r²SCAN gives the (C_Si–C_Si) defect complex in β-trisilicon tetranitride (space group P63/m, #176) (Cs geometry, charge q = +1) a ⟨d(C–N)⟩ (3 neighbors, defect C with the smaller minimum C–N distance) of 1.395 Å, an interatomic distance r(C–N) for the 4th shortest bond at the defect of 1.457 Å and a net μ_spin of 1 μB.